Calculated properties

When 4H-SiC (P63mc) doped with vanadium to 1.3×10²¹ cm⁻³ (2.78% of the silicon sites) (dopants: neutral and periodic, site: quasi-cubic, neighbors: 4 C, lattice: undoped r2SCAN, site symmetry: m, SOC: off) is calculated with LAK on r2SCAN geometries (remark: not checked against measurements; another form is close in energy, and other methods may prefer it), the mean energy of the majority-spin V d level in the conduction band (above the valence band edge) is 3.18 eV, the bottom of the majority-spin V d level in the conduction band (above the valence band edge) is 2.68 eV, the top of the majority-spin V d level in the conduction band (above the valence band edge) is 4.06 eV, the filling of the majority-spin V d level in the conduction band is 0.0 % and the share on V of the majority-spin V d level in the conduction band is 53 %.